Computed values

Crystal & Space group & Case & Method & Atomic volume [Å³/atom] \\
\hline
orthorhombic SrTiSi$_2$O$_7$ & #63 & +1.5% uniaxial strain along [001] & PBEsol & 12.5 \\